PbNbS3 (Pm-3m, cubic) by DFT-PBEsol → density of states within about 0.2 eV of the Fermi level 0.374 states/eV per atom, shear modulus (Hill average) 23.68 GPa, Young's modulus (Hill average) 65.70 GPa, elastic constant C11 159.6 GPa, elastic constant C12 66.04 GPa, elastic constant C44 14.45 GPa
CoPtNi2Al4 (P4mm) by hybrid DFT (HSE06) → density of states within about 0.2 eV of the Fermi level 0.283 states/eV per atom, spin polarisation near the Fermi level -4.86 %, largest spin moment on one atom 1.359 μB
LaBi (P4/mmm, tetragonal), external pressure of 4.5 GPa by DFT (LDA) → density of states within about 0.2 eV of the Fermi level 0.485 states/eV per atom
Hf6CN2 (P-31m, trigonal), biaxial ε_∥ = -1%, (10-10) plane by DFT-PBEsol → density of states within about 0.2 eV of the Fermi level 0.859 states/eV per atom, energy relative to the unstrained cell 3.818 meV/atom, mean in-plane stress, positive in tension -4.059 GPa
ZrIr7 (Fm-3m), +2% uniaxial strain along [110] by hybrid DFT (HSE06) → density of states within about 0.2 eV of the Fermi level 0.449 states/eV per atom
Sc4PbTe3 (Pm-3m, cubic) by GAM → density of states within about 0.2 eV of the Fermi level 0.575 states/eV per atom, shear modulus (Hill average) 23.11 GPa, Young's modulus (Hill average) 60.61 GPa, elastic constant C11 123.7 GPa, elastic constant C12 18.37 GPa, elastic constant C44 12.32 GPa
WMo2 (P-1), at 10 GPa by DFT-PBEsol → density of states within about 0.2 eV of the Fermi level 0.565 states/eV per atom
In4SSe3Te2 (R3m, rhombohedral), in the unit cell of Sb4SSe3Te2 by rev-vdW-DF2 → density of states within about 0.2 eV of the Fermi level 0.258 states/eV per atom
CeAuOS (Cmme), +5.4% shear strain between [010] and [001] by DFT (r2SCAN) → density of states within about 0.2 eV of the Fermi level 1.828 states/eV per atom, spin polarisation near the Fermi level 85.43 %, largest spin moment on one atom 0.718 μB
TiSb3P (Pm), +1% uniaxial strain along [010] by DFT (LDA) → density of states within about 0.2 eV of the Fermi level 0.671 states/eV per atom, energy relative to the unstrained cell 0.886 meV/atom, uniaxial stress, positive in tension 0.992 GPa
WAu7 (I4/mmm, tetragonal) by hybrid DFT (HSE06) → density of states within about 0.2 eV of the Fermi level 0.299 states/eV per atom
Ag2Cu2Al (Imm2, orthorhombic), -3% [100] uniaxial strain, lateral dimensions fixed by DFT (LDA) → density of states within about 0.2 eV of the Fermi level 0.268 states/eV per atom
BaSrNi2Zn2Ge4 (C222, orthorhombic) by DFT (LDA) → density of states within about 0.2 eV of the Fermi level 0.494 states/eV per atom
BaSmPt4 (F-43m, cubic) by DFT-PBEsol → density of states within about 0.2 eV of the Fermi level 3.156 states/eV per atom, spin polarisation near the Fermi level 79.20 %, largest spin moment on one atom 5.450 μB
ScSe (P63/mmc), on the lattice of ScTe by rev-vdW-DF2 → density of states within about 0.2 eV of the Fermi level 0.983 states/eV per atom
MoRuAl (P-6m2, hexagonal) by DFT (r2SCAN) → density of states within about 0.2 eV of the Fermi level 0.628 states/eV per atom, mean Fermi velocity 5.083 10⁵ m/s, shear modulus (Hill average) 74.08 GPa, Young's modulus (Hill average) 200.7 GPa, elastic constant C11 373.1 GPa, elastic constant C12 234.9 GPa